## H-terminated Si(100)-(2×1), one H per surface dimer atom, reaction EtOH → OEt* + H* (by O-H scission, opening one of the surface's Si-Si bonds; EtOH = ethanol), surface cell area 1.18 nm²
r²SCAN+rVV10 results
dTS(H–Si) of the bond formed in the reaction: 2.32 Å
dTS(O–Si) of the bond formed in the reaction: 1.85 Å
dTS(O–H) of the bond cleaved in the reaction: 1.00 Å
interatomic Si–Si distance at the TS for a bond that breaks: 3.04 Å
lower bound on ν_imag of the transition state: 178 cm^-1
zero-point energy correction to the transition-state energy relative to the separated reactants: 0.00 eV

## 4H-SiC(112̄0) that is otherwise covered with H, reaction H2(g) + Cl* → H* + HCl(g) (exchange with a surface group; the two bonds swap partners) at a surface Si atom, H on an adjacent C, 1.07 nm² surface cell
r²SCAN+rVV10 results
transition-state interatomic distance of the H–Si bond made in the reaction: 1.83 Å
transition-state interatomic distance of the H–Cl bond made in the reaction: 1.89 Å
R(H-H) in the transition-state geometry, bond broken: 0.81 Å
d(Si–Cl) at the TS (bond cleaved): 2.54 Å
lower bound on ν_imag at the transition state: 352 cm^-1

## clean Si(001)-(2×1) apart from the reaction site, reaction GeH3* → GeH2* + H* (decomposition of an adsorbed fragment; the group's H moves to a surface Si atom that is three or more bonds from its site, and its Ge atom bonds to a surface Si atom that is two bonds from its site) at the two atoms of one dimer (Ge-GeH3 and Ge-H), 2.36 nm² supercell
r²SCAN+rVV10 results
remark: a bare dimer is flat rather than buckled in some state; a structure isn't fully relaxed
transition-state interatomic distance of the H–Si bond made in the reaction: 1.67 Å
transition-state interatomic distance of the Ge–Si bond made in the reaction: 5.00 Å
d(Ge–H) at the TS (bond cleaved): 1.96 Å
lower bound on ν_imag at the transition state: 756 cm^-1

## amorphous SiO2 with 4.1 OH per nm², reaction O-H* + Si2H6 → O-SiH3* + SiH4 (first ligand exchange), 1.45 nm² cell
r²SCAN+rVV10 results
remark: one patch of a glass that a learned potential made
transition-state interatomic distance of the H–Si bond made in the reaction: 2.16 Å
transition-state interatomic distance of the Si–O bond made in the reaction: 1.87 Å
d(O–H) at the TS (bond cleaved): 1.04 Å
R(Si-Si) in the transition-state geometry, bond broken: 2.68 Å
lower bound on ν_imag at the transition state: 398 cm^-1